* single-layer NbOCl2 with the NbOI2-type structure, -4% equibiaxial strain, relaxation seeded with a polar structure: LDA (remark: the same calculation in r2SCAN+rVV10 missed its lab check; it has no polar well) polar displacement of the metals along the metal-oxygen chain axis 0.000 Å